Computed values

1. [SnCl<sub>5</sub>(H<sub>2</sub>O)]⁻(aq), S = 0 state in an octahedral environment: B3LYP-D4/C-PCM with no outer waters shortest Sn–Cl bond length 2.434 Å, greatest distance from Sn to a bonded Cl atom 2.457 Å, Sn–OH₂ distance 2.328 Å